Calculations on the reaction SiH4* → SiH3* + H* on Si-terminated Mo3Si(110) precovered with 17.7 F per nm² (1.35 nm² cell) with r²SCAN+rVV10//rev-vdW-DF2 (remark: the same calculation in rev-vdW-DF2 missed its lab check on clean surfaces' barriers; the barrier may be too high, as the path starts above the reactants' lowest state; the surface itself rearranges; the layer rearranges into a higher form than its reference, and a lower one may exist; it binds differently on the clean surface) yield a ΔETS relative to the clean surface (gas-phase reference for both) of 3.45 eV.
Calculations on the reaction N2H4* → 2 NH2* on Ru(0001) precovered with 1.3 dmpd per nm² (1.59 nm² cell, dmpd: 2,4-dimethylpentadienyl) with optB88-vdW//rev-vdW-DF2 (remark: the same calculation in rev-vdW-DF2 missed its lab check on clean surfaces' barriers; the clean surface's cell may differ in width) yield a ΔETS relative to the clean surface (gas-phase reference for both) of 0.28 eV.